Computed values

Crystal  Symmetry  System  Functional  Remark  Result
amorphous 2:3:1 indium-gallium-zinc oxide  -  O atom (bonded to 2 Ga and 1 Zn; to 2 Ga and 2 Zn without the defect; 2.59 Å from the defect) at interstitial H (charge -1; as H on metal; nearest metals Zn at 1.6 Å, Ga at 2.6 Å, Ga at 2.7 Å, Ga at 3.1 Å and Ga at 3.1 Å)  LAK on r2SCAN geometries  such values missed their lab check; a learned potential made the glass; usually not the lowest form at this charge  ¹⁷O quadrupolar coupling constant C_Q 4.68 MHz
an O vacancy holding one H in amorphous Ga-Zn oxide (Ga:Zn = 1:5)  -  charge -1, with H bonded to Zn at 1.77 Å, Zn at 1.95 Å, Zn at 2.05 Å, and 2.55 Å from the nearest O  DFT-r2SCAN  a learned potential made the glass; this method's wavenumbers just missed their lab check  wavenumber of the stiffest harmonic H mode 1163 cm^-1; Bader charge of H -0.47 e
gaseous tfac  -  name: the neutral radical of the trifluoroacetylacetonato ligand  B2GP-PLYP-D3(BJ)//ωB97X-D3(BJ)  not checked against measurements; spin-contaminated  first VDE of the corresponding monoanion 3.87 eV
wurtzite beryllium monoxide  P63mc  nitrogen incorporated on the oxygen sublattice, charge state -1, free-carrier scattering neglected, directionally averaged  PBEsol (partly with r2SCAN force constants) + T-matrix and Boltzmann transport  the same calculation in r2SCAN missed its lab check on dopants that give free carriers; the defect's scattering is probably a little low; the change in the bonds probably reaches beyond the atoms calculated  critical defect concentration for a 10% drop in κL at 300 K 6.7e+19 cm⁻³
the C54 TiSi2(001) / 4 atomic planes of hcp Ti(0001) / C54 TiSi2(001) junction  -  listed from the bottom up, matched at 7:19:7 surface cells, strained by up to 1.2%, each crystal's close-packed rows turned from the last one's by 11° then 11°, with a the shortest axis and c the longest  LDA + Landauer transport  the same calculation in r2SCAN missed its lab check on sharp joins of pure metals; an idealized interface; its magnetic state is unsure; a lower structure may exist  AR 3.63 fΩ m²; R̄ 65.8 %; Landauer conductance per unit cross-sectional area 0.1815 ×10¹⁵ S/m²
Si3Ge (P-4m2) with B on 0.694% of the Si sites (2.5×10²⁰ cm⁻³)  -  ordered alloy, periodic array of neutral dopants, site beside 4 Si, at the undoped r2SCAN lattice, site symmetry -42m, no spin-orbit coupling  LAK on r2SCAN geometries  not checked against measurements; another form is close in energy, and other methods may prefer it  εv − εF for the undoped host with a jellium background at matched hole concentration 0.143 eV
bare Ru(0001)  -  reaction C2F3O2* → CF3* + CO2 at a full inhibitor layer of CF3COOH (bound by CF3COOH → C2O2F3* + ½ H2; 6.3 per nm²), 1.57 nm² cell  transition-state theory on r2SCAN+rVV10  this method missed its lab check on layers' densities and losses; other bonds change too; with estimated vibrations  forward Arrhenius activation energy at 250 °C 2.01 eV; log10(A/s⁻¹) for the forward reaction at 250 °C 13.1; base-10 logarithm of the forward rate constant in s⁻¹ at 250 °C -6.3; log kb (base 10, backward reaction, s⁻¹) at 250 °C 7.6
isolated neutral He–Ag diatomic system  -  lowest state found, E_int/Vnn, with Vnn the nuclear repulsion energy  scalar-relativistic r2SCAN  not checked against measurements  screening function at r = 2.2 Å 0.000409; screening function at r = 2.4 Å 0.000268; screening function at r = 2.6 Å 0.000176; screening function at r = 2.8 Å 0.000116
cubic Sc3TlB  Pm-3m  r2SCAN-optimized geometry  DFT-PBEsol  -  ρ₀ × λ, isotropic constant electron mean free path 18.6 ×10⁻¹⁶ Ω m²
amorphous 1:1:2 indium-gallium-zinc oxide  -  O vacancy holding one H (charge 0; as H on metal; the missing O was bonded to 1 Ga and 3 Zn; nearest metals Zn at 1.8 Å, Ga at 1.8 Å, Zn at 2.9 Å, Zn at 3.4 Å and Zn at 3.4 Å)  LAK on r2SCAN geometries  not checked against measurements; a learned potential made the glass; this form is never the stable one in HSE06  In, Ga and H hyperfine-induced ESR width (SD of the full spectrum about its centre) 37.4 mT; rms EPR linewidth ΔB_rms (whole pattern, In, Ga and H hyperfine structure, top-contributing nucleus left out) 6.2 mT; spin participation ratio (as a fraction of a cell of about 160 atoms) 0.048
O-terminated TiN(111) (1 ML of O on the sites of the next N layer, with H on one third of the O atoms)  -  C atom (in C4H8O; bonded to 2 H and 2 C; one of 2 alike) of reacted butanal (turned into C4H9O2 (with OH from the slab, on Ti)), adsorption density 1.08 nm⁻²  r2SCAN+rVV10  an idealized termination; other products may be lower  interatomic distance between bonded C and H atoms 1.09 Å; minimum bond distance r_min(C–C) 1.52 Å; longest C–C bond length 1.53 Å; z − z(top heavy atom of the adsorbate-free surface) 2.7 Å
hydroxylated (0001) surface of wurtzite ZnO with 5.6 bridging OH groups per nm²  -  surface Zn atom (bonded to 4 O; 1.2 Å below the adsorbate-free surface's top heavy atom; one of 3 alike) beside reacted SiCl4 (split into Cl3Si (on O) and Cl (on Zn)), adsorption density 0.92 nm⁻²  r2SCAN ΔSCF on r2SCAN+rVV10 geometries  its lab check passed, but had no case like this; the slab has an unscreened polarization field; the slab's own field lowers the top's lines by roughly 0.2 eV against the substrate's; other products may be lower  ΔEB(Zn 2p3/2) relative to the substrate line 0.56 eV; initial-state contribution to the Zn 2p3/2 core-level shift relative to the substrate peak 0.35 eV